Calculated properties

amorphous AlN, holes trapped by the film itself
functional: HSE06
remark: this method missed its lab check in oxides; a learned potential made the glass
site-to-site standard deviation of the vertical transition level (+1 → 0) relative to the valence band maximum: 0.20 eV

amorphous Ge17As8Se75
functional: r2SCAN+rVV10
remark: a learned potential made the glass
specific mass: 4.17 g/cm³